First-principles data

Crystal, System, Theory, Remark, Result
the reaction Ti(CH3)2(Cp)* → Ti(CH3)(Cp)* + CH3* on Si/Ti-terminated Ti5Si3(0001), -, optB88-vdW//rev-vdW-DF2, this method puts whole depositions too far uphill; the program warned about an electronic state, "surface reaction energy ΔE, each adsorbate in its own cell -0.85 eV"
slab of Ge(111) whose top-layer atoms are each capped with one H, "etch step (*Ge)SiH2F → *GeH + SiHF(g) (SiHF leaving), A_cell = 1.25 nm²", r2SCAN+rVV10, this method missed its lab check on desorption, net energy change of the reaction ending in isolated products 2.69 eV
cyclo[CH(SiCl)CHCHCHCH]* → cyclo[CH(Si)CHCHCHCH]* + Cl* on the Si-terminated HfSi(210) surface (b < c < a setting), -, r2SCAN+rVV10//rev-vdW-DF2, not checked against measurements, "surface reaction energy ΔE, each adsorbate in its own cell 0.17 eV"
CH3OH(a) → CH3(a) + OH(a) on the iridium (100) surface, -, r2SCAN+rVV10//rev-vdW-DF2, not checked against measurements, "surface reaction energy ΔE, each adsorbate in its own cell -0.88 eV"